Calculated properties

(42-61) twin grain boundary in WC-structure TaN
functional: r2SCAN
remark: not checked against measurements
grain boundary energy: 2.992 J/m²
excess volume per area: 0.43 Å